Computed values

1. silicon interstitial in amorphous Ni55W45, optimized from starting points in the largest free-volume pockets, avg. over sites: DFT-r2SCAN (remark: a learned potential made the glass) Bader charge of Si at rest 0.14 e, V_Bader(Si) at the energy minimum 11.2 Å³, local magnetic moment of Si in the relaxed position 0 μB, distance from Si to its nearest neighbor at rest 2.18 angstrom
2. pristine Cu2O (111) facet, Si atom (bonded to 3 C and Cl) of intact adsorbed SiMe3Cl, coverage 0.81 × 10¹⁴ cm⁻²: r2SCAN on r2SCAN+rVV10 geometries (remark: another termination may be more stable; the surface is metastable, as it has a lower form; includes a rearrangement of the slab; at best metastable, as a reacted form is lower) net Bader charge of the silicon atom in the ground state 2.78 e
3. 4H-CSi (P6_3mc, #186), carbon–carbon defect pair (C_Si–C_Si), 4H polytype, charge +2, on the Si site with 4 C at 1.88 to 1.89 Å, atom: Si with 4 C at 1.86 to 1.96 Å, 2.9 Å from the defect: DFT-r2SCAN net Bader charge on Si in the ground state 2.68 e, Si Bader charge variation ΔQ with respect to the perfect lattice -0.06 e
4. clean Si(100)-p(2×2) surface with asymmetric dimers, surface Si atom (bonded to 3 Si, and to N of the adsorbate; 0.3 Å below the adsorbate-free surface's top heavy atom) beside reacted Ta(NtBu)(NEt2)3 (split into C12H29N3Ta (on Si) and C4H10N (on Si)), coverage 0.42 × 10¹⁴ cm⁻²: r2SCAN on r2SCAN+rVV10 geometries (remark: other products may be lower) net Bader charge of the silicon atom in the ground state 0.48 e, Bader charge on Si in the core-hole state, including the charge of the hole -0.32 e